- aluminogermanate sodalite Na₄Al₃Ge₃O₁₂Br: r2SCAN meta-GGA total magnetic moment per atom 0.0 Bohr magnetons per atom
- Cu2MoO4 [C2/c]: r2SCAN+U total magnetic moment per atom 0.0 Bohr magnetons per atom